Formula  Symmetry  Case  Theory  Remark  Result
SrZrPdTe<sub>3</sub>  P2<sub>1</sub>/m  -  r2SCAN meta-GGA  -  lattice parameter along the a axis 8.156 Å; b 4.179 Å; c lattice constant 10.47 Å; volumetric mass density 6.532 g cm⁻³; ⟨d<sub>NN</sub>⟩ 2.865 Å; β (conventional cell) 107.8 deg
Zr<sub>3</sub>ZnO(110)  Cmcm  9.7 Å film  HSE03  doubtful: it includes the strain energy of another functional's geometry  surface energy per unit area 1.91 J/m^2
Cs<sub>4</sub>Ag<sub>2</sub>PBi  Amm2  neutral V<sub>Bi</sub> center, 32-atom cell, from the pure elements  DFT (PBEsol)  -  defect formation energy 2.68 eV
HfPt<sub>2</sub>Se<sub>3</sub>Te<sub>3</sub>  Cm  S<sub>Te</sub> center (site 3 of 3), 1 in 12  HSE06+D3(BJ)  doubtful: the cells may differ in a second way, such as a distortion that only some of them made, so their differences needn't come from the stated change  calculated energy of the lowest unoccupied state relative to the highest occupied state 0.142 eV; calculated max. energy gap near E<sub>F</sub> 0.533 eV
La<sub>6</sub>As<sub>2</sub>P<sub>3</sub>Se  P-1  neutral H<sub>i</sub> center, 36-atom cell  HSE12  -  density of states within about 0.4 eV of the Fermi energy 0.145 states/eV per atom
YCu<sub>3</sub>Se<sub>3</sub>  R-3  Mg<sub>Cu</sub> center, 1 in 12  DFT (PBEsol)  doubtful  M<sub>tot</sub> per cell 0.117 Bohr magnetons; maximum local spin moment 0.014 Bohr magnetons
Mg2ZnN2  C2/m  (100) surface, 13.9 Å film  DFT (PBEsol)  -  surface energy per unit area 1.26 J/m^2
CaAuZn<sub>3</sub>  Cmcm  -  r2SCAN+D3(BJ)-ATM+SOC  -  density of states within about 0.2 eV of the Fermi energy 0.401 states/eV per atom
Y3Au2Zn  -  (110) film, about 13 Å thick, with Li for the outermost Au  DFT (PBEsol)  -  calculated band-gap energy 0.00 eV
HfNb<sub>2</sub>Sb  Cmcm  Sn<sub>Sb</sub> center, 25% Sn  r2SCAN meta-GGA  -  density of states within about 0.4 eV of the Fermi energy 0.674 states/eV per atom
Zr<sub>2</sub>TiPd<sub>2</sub>Ni<sub>2</sub>As<sub>4</sub>  P1  neutral As<sub>Ni</sub> center (site 1 of 2), 33-atom cell, from the pure elements  MACE-MPA-0 (machine-learned potential)  -  defect formation energy 2.42 eV
HfMn5O6  P-6  -  HSE06 hybrid DFT  not the ground state  net magnetization 1.93 μB per atom